{"compound": "triclinic C₂₄H₄₀N₂Si₂", "space_group": "P1̄", "method": "r2SCAN+rVV10 shifted to the HSE06 gap", "onset of direct absorption at 1 per μm [eV]": 4.42, "theoretical onset above band gap [eV]": 0.16, "onset of direct absorption at 10 per μm [eV]": 4.45, "direct absorption at 589 nm [per μm]": 0.00, "efficiency of an ideal solar cell 0.5 μm thick by direct absorption [%]": 0.0}